DFT results

PBEsol run on Sn2Si5C4Ge3 (P1, #1), neutral V_{Si} defect (site 2 of 5), 28-atom supercell, referenced to the pure elements finished: formation energy = 0.1 eV
r2SCAN run on cuprous oxide (Pn-3m, #224), (311) slab, 5.1 Å thick finished: ionization potential = 5.3 eV [measured: Cu2O (Pn-3m): ionisation energy 5.4 eV]
HISS+SOC run on ScInSe2 (R3m, #160), (11-20) slab, 5.7 Å thick finished: ionization potential = 5.3 eV
r2SCAN+rVV10 run on SrAgVTe3 (P21/m, #11), (100) slab, 7.6 Å thick finished: density of states within about 0.2 eV of the Fermi level = 0.335 states/eV per atom, spin polarisation near the Fermi level = 93.28 %, largest spin moment on one atom = 2.225 μB
r2SCAN run on Ba2Pt3PdGe4 (P-4m2, #115), neutral V_{Pt} defect (4-fold site), 30-atom supercell, referenced to the pure elements finished: formation energy = 1.6 eV
r2SCAN run on CrAl12 (Im-3, #204), (001) slab, 11.2 Å thick finished: mean distance to the nearest neighbour = 2.625 Å, distance between the film's outermost nuclei = 9.958 Å, shortest distance between two atoms = 2.594 Å
PBEsol run on Cd4ZnO5 (R3m, #160), (11-20) slab, 3.5 Å thick finished: surface energy = 0.6 J/m²
MS-B86bl run on CuAu-ordered copper aluminum diselenide (P-4m2, #115), Ni_{Cu} defect, substitution level 1/8 (remark: doubtful: it includes the strain energy of another functional's geometry) finished: substitution energy = 0.5 eV